When Rb5UF9 [Cmc2_1, #36] is calculated with r²SCAN+U, the E_f is -3.4 eV/atom.
When BaSrAgSn [F-43m, #216] is calculated with r2SCAN, the E_f is -0.5 eV/atom.
When Pb3SnI2Br6 [C2/m, #12] is calculated with r²SCAN+rVV10, the E_f is -0.9 eV/atom.
We ran r²SCAN+rVV10 on SbCl3F2 [I-4] and found that its E_f is -1.5 eV/atom.
We ran r2SCAN on Mg2Ag2Zn15 [R-3m, #166] and found that its E_f is 0.0 eV/atom.
We ran r²SCAN+U on Sr2CuF6 [I4/mmm, #139] and found that its E_f is -3.4 eV/atom.
When Er2RhSi3 [P63/mmc] is calculated with r2SCAN, the E_f is -1.0 eV/atom.
We ran r2SCAN on Ta6CrRh [I4/mmm, #139] and found that its E_f is -0.1 eV/atom.
We ran r2SCAN on TaMoFe [P4/nmm] and found that its E_f is -0.1 eV/atom.
We ran r²SCAN+rVV10 on C7H8ClNOZn [P2_12_12_1, #19] and found that its E_f is -0.3 eV/atom.
We ran r²SCAN+rVV10 on C36H24N6O8S4Zn2 [P-1] and found that its E_f is -0.2 eV/atom.
When Fr2CdS2 [Ibam] is calculated with r²SCAN+rVV10, the E_f is -1.2 eV/atom.